Computed values

Compound & expt. & Method & Cell length a [angstrom] & Mass per unit volume [g cm⁻³] & Nearest-neighbor distance averaged over all atoms [angstrom] & Minimum distance from W to its nearest neighbors [angstrom] & d_max from W to its first coordination shell [angstrom] \\
\hline
A15 tungsten & a = 5.048 Å (β-W (A15), 298 K, average of several determinations, X-ray diffraction), density 19 g/cm³ (β (A15)) & r2SCAN & 5.060 & 18.85 & 2.605 & 2.530 & 3.099 \\